Simulation summary

| Compound | Symmetry | System | Functional | Remark | Result |
|---|---|---|---|---|---|
| MoB | I4₁/amd | - | r2SCAN + spin-orbit coupling + Boltzmann transport | the same calculation in r2SCAN missed its lab check | electron-phonon resistivity at 373 K along [100] 16.7 μΩ cm; phonon-limited electrical resistivity along c at 373 K 22.7 μΩ cm; direction-averaged phonon-limited resistivity at 373 K 18.3 μΩ cm |
| gaseous SnHEt2 | - | name: diethylhydridotin | binary-encounter-Bethe (BEB) theory on Hartree-Fock orbitals with an ωB97M-V threshold | this method missed its lab check | maximum total ionisation cross section by electron impact 15.9 Å² |
| AlN | - | C-Li pair (C(N)–Li(Al)), charge -2, spin 1/2, about C3v symmetry, nucleus: C with 3 Al at 1.89 Å and 1 Li at 2.21 Å, part of the defect and with the most spin | HSE06 hybrid DFT | - | ¹³C hyperfine tensor eigenvalue with the smallest absolute value -16.4 MHz; intermediate-magnitude principal value of the ¹³C hyperfine tensor -16.4 MHz; principal ¹³C hyperfine coupling constant of largest magnitude 164 MHz; core-polarization correction to the ¹³C Fermi-contact hyperfine coupling -67.3 MHz |
| a regular Si-O bond near the interface of amorphous SiO2 on β-Ga2O3(-201) | - | 1.7 Å into the amorphous SiO2 from interface 1, total charge 0, reaction: Si-O + H2O → Si-OH + H-O | HSE06 hybrid DFT | one path at one site in one model; the bonds that change differ from those named; not checked against measurements | E_TS − E_IS 0.07 eV; reverse energy barrier 1.11 eV; reaction energy, ΔE -1.04 eV |